DFT results

| compound | symmetry | case | theory | net magnetization [μB/atom] |
|---|---|---|---|---|
| CdMn2Br6 | P-31m | sheet, 2 layers | HSE | 1.11 |